Computed values

According to PET-OMAD-S (machine-learned potential), InMgSb (space group R3m, No. 160) has a single-crystal elastic constant C44 of 18.21 GPa, a ν (Hill average) of 0.346, a polycrystalline P-wave velocity of 3.193 km s⁻¹, a speed of sound (shear waves, polycrystal) of 1.548 km s⁻¹ and a θD from the mean sound velocity of 173.0 K.

At the PBEsol level, Ag2MnGeSe4 (space group I-42m, No. 121) shows a magnetic moment per atom of 0.6 μ_B/atom.